Simulation summary

Calculations on the reaction AlH(CH3)2* → AlH(CH3)* + CH3* on Al-terminated γ-TiAl(110) precovered with 10.2 CH3 per nm² (lateral cell area: 1.37 nm²) with RPBE//rev-vdW-DF2 (remark: the surface itself rearranges; an adsorbed state may be short-lived; it may split as it lands; the layer has a lower arrangement that the search missed; the layer rearranges into a higher form than its reference, and a lower one may exist; may include a further rebuilding of the surface; the reactant is unbound in this method, so this means little) yield an energy barrier for the surface reaction from the adsorbed initial state of 3.72 eV.
With r²SCAN+rVV10, we obtain for the etch step (*Ge)2SiCl2 + Cl(g) → (*Ge)SiCl3 + *Ge• (Cl• breaking the Si-Ge back bond, from the Si side; once the site has reacted with 1 Cl2) on Si0.5Ge0.5(100)-(2×1) slab with every dimer atom bonded to a single Cl (four-coordinate silicon site, initial bond distances 2.03 and 2.09 Å to chlorine, 2.37 and 2.43 Å to germanium, 1.22 nm² cell) (remark: includes the strain of a crowded layer; one random arrangement of the alloy; the path was followed in a higher electronic state; without the halogen atom's spin-orbit coupling) a zero-point vibrational energy correction to the reaction energy, separated reactants to product of 0.04 eV.
Calculations on the Be_Si-Cl_C associate in 4H-silicon carbide (h site of C, k site of Si, net magnetization 0 μB in the +1 charge state and 1 μB in the 0 charge state, +1 charge state in a metastable structure) with DD-r²SCAN (remark: such values missed their lab check) yield a PL FWHM (0 K, hole capture, initial charge 0) of 0.49 eV.
Calculations on a free-standing (110) slab of monoclinic (P21/c) Hf0.5Zr0.5O2 with 8 cation layers (alternating Hf and Zr planes, 3 NH3 adsorbed per 38 Å² cell on each surface) with r²SCAN+rVV10 (remark: not checked against measurements; some molecules are loosely bound and turn easily; sensitive to the arrangement of H) yield an unsigned vacuum potential jump ΔV_vac between opposite faces of 0.05 eV and a ΔIP vs. bare film (bulk VBM reference, mean of both surfaces) of -0.61 eV.
Calculations on a shorted capacitor of polar (Pca21) Hf0.5Zr0.5O2 (111) between Ir(111) electrodes (6 cation planes thick, ordered alloy, fcc Ir strained to fit the film, abrupt single-domain model, polarization counted from cubic fluorite, polarized from bottom to top, with one O vacancy in the outermost layer at the top interface, one per 45 Å², neutral cell) with r²SCAN+rVV10 (remark: not checked against measurements) yield an E_f(vacancy) (vs. O2 at 0 K, uncorrected) of 3.41 eV, a defect-induced Bader electron gain of the bottom electrode's own atoms of -0.01 and a number of electrons accepted from the defect by the atoms of the top electrode itself, from Bader charge analysis of 0.92.
With LAK with a full core hole on r²SCAN geometries, we obtain for an O atom (neighbours Zn at 1.87 Å (which has 4 O), Zn at 1.88 Å (4 O), Zn at 1.93 Å (4 O); 2.94 Å from the defect) at an O vacancy (charge 0; the missing O was bonded to 2 In and 1 Zn; nearest metals In at 2.0 Å, In at 2.1 Å, Zn at 2.6 Å, Zn at 2.8 Å and Zn at 3.4 Å) in indium zinc oxide (amorphous, 1 In per 3 Zn) (1 eV broadening applied, energy calibrant: measured ZnO peak) (remark: not checked against measurements; a learned potential made the glass; it may ionize in a larger cell) an O K-edge absorption intensity at the top of peak 1 of 3 (as a cross section) of 1.00 Mb, an O K-edge XAS intensity at the top of peak 2 of 3 (as a cross section) of 0.55 Mb and an oxygen K-edge X-ray absorption cross section at peak 3 of 3 of 0.50 Mb.
With HSE06, we obtain for interstitial W in rhombohedral Sb2Te3 in R-3m (with the pure elements as reservoirs) (remark: an unsure finite-size correction; a lower state may be missing; a hybrid suits this metal reservoir poorly; not checked against measurements) a defect formation enthalpy with the Fermi energy at midgap of 2.72 eV, a favoured charge state with the Fermi energy at the middle of the band gap of 0.00 e, an E_form at the VBM (q = +2) of 2.45 eV and an E_form at the VBM (q = 0) of 2.72 eV.
With r²SCAN+rVV10, we obtain for the band of the O-H stretch of weakly hydrogen-bonded OH bonded to three Mg (2 modes per cell) at the reacting site after the step O-H* + Hf(NMe2)4 → O-Hf(NMe2)3* + HNMe2 on MgO(111) covered with bridging OH at 13.1 per square nanometre (A_cell = 0.9 nm²) (remark: the product may have lower forms) a mean internuclear distance r of the bonds taking part in the stretch of 0.955 Å, a Cartesian force constant of the bonded pair projected onto the bond axis of 51.9 eV/Å² and a hydrogen-to-carbon distance in the hydrogen bond of 2.37 Å.